DFT results

MnFe2Al3 [P4/mmm] by LDA -> density of states within about 0.4 eV of the Fermi level 1.068 states/eV per atom, spin polarisation near the Fermi level -45.70 %, largest spin moment on one atom 1.998 μB
Ge2NiYZn [I-4m2, #119] by r²SCAN -> volume 16.8 Å³ per atom